Bi₂Pd₈PtNi (C2/m)
functional: MACE-MPA-0 (machine-learned potential)
v_t (polycrystal): 1.596 km/s
Debye temperature (elastic): 211.0 K

RhTeS2 (C2/m)
functional: HISS
v_t (polycrystal): 1.607 km/s
Debye temperature (elastic): 198.0 K

K2Na3H5 (C2/m)
functional: PBEsol
v_t (polycrystal): 3.074 km/s
Debye temperature (elastic): 392.5 K

La2SeSCl2 (Pmn21)
functional: SevenNet-l3i5 (machine-learned potential)
v_t (polycrystal): 2.062 km/s
Debye temperature (elastic): 236.0 K

ordered TlHf₀.₅Zr₀.₅S₂Cl (Pm)
functional: PET-OMat-S (machine-learned potential)
v_t (polycrystal): 1.426 km/s
Debye temperature (elastic): 157.6 K

ordered Ba₀.₇₅Sr₀.₂₅CaSn (Pm)
functional: PBEsol
v_t (polycrystal): 2.093 km/s
Debye temperature (elastic): 209.4 K

Al₂AuCuS₄ (I4̄)
functional: PBEsol
v_t (polycrystal): 2.184 km/s
Debye temperature (elastic): 274.3 K

V₃Nb₃Hf₂S₁₂ (P1)
functional: PBEsol
v_t (polycrystal): 2.897 km/s
Debye temperature (elastic): 355.8 K

La₃AsP (C2/m)
functional: MACE-MPA-0 (machine-learned potential)
v_t (polycrystal): 1.682 km/s
Debye temperature (elastic): 174.8 K

BiCaTe₃ (C2/m)
functional: PBEsol
v_t (polycrystal): 0.984 km/s
Debye temperature (elastic): 97.60 K

Sc6Bi2SbS3 (C2/m)
functional: PET-MAD-S 1.6 (machine-learned potential)
v_t (polycrystal): 2.881 km/s
Debye temperature (elastic): 341.9 K

ordered Mg₀.₂₅Cd₀.₂₅Zn₀.₅S₀.₇₅Se₀.₂₅ (Cm)
functional: PET-OMAD-S (machine-learned potential)
v_t (polycrystal): 2.345 km/s
Debye temperature (elastic): 279.2 K

VY₂AsO₈ (I4̄m2)
functional: PBEsol
v_t (polycrystal): 3.436 km/s
Debye temperature (elastic): 486.1 K

CdAgLiSiSe₃Te (P1)
functional: PBEsol
v_t (polycrystal): 1.709 km/s
Debye temperature (elastic): 194.3 K

FeMnB₂ (Imm2)
functional: PBEsol
v_t (polycrystal): 4.872 km/s
Debye temperature (elastic): 798.7 K

Sr₆STeSe₄ (C2/m)
functional: PBEsol
v_t (polycrystal): 2.486 km/s
Debye temperature (elastic): 263.3 K